1. zinc-blende gallium bismuthide (space group F-43m), neutral native Bi interstitial, 32-site supercell: PBEsol DOS within ~0.4 eV of EF 0.168 states/eV per atom
2. (001)-oriented 3C-silver surface, 12.2 Å thick layer: PBEsol DOS within ~0.2 eV of EF 0.280 states/eV per atom